Compound; Functional; Remark; Log10 of the rate constant in cm³ molecule⁻¹ s⁻¹ (100 °C, high-pressure limit); Log10 of the rate constant in cm³ molecule⁻¹ s⁻¹ (200 °C, high-pressure limit); Log10 of the rate constant in cm³ molecule⁻¹ s⁻¹ (300 °C, high-pressure limit); Log10 of the rate constant in cm³ molecule⁻¹ s⁻¹ (400 °C, high-pressure limit)
the gas-phase silylation ScCl3 + Si2H6 → Sc(SiH3)Cl2 + SiH3Cl; transition-state theory with Eckart tunneling on ωB97M-V//ωB97X-D3(BJ); not checked against measurements; -28.0; -25.1; -23.2; -21.8